Q: What does DFT-r2SCAN give for Mn at the (11-24)[1-100] symmetric tilt grain boundary in hcp Ru (Ru-site substitution, solute areal density 3.1 nm⁻²)?
A: The nearest-neighbour Mn–Ru spacing (minimum) is 2.74 Å, the q_Bader(Mn solute) is 0.75 e, the increase in normal expansion over the pure, solute-free grain boundary is 0.03 Å and the m_Mn, magnetic moment of the Mn solute is 3.71 μ_B.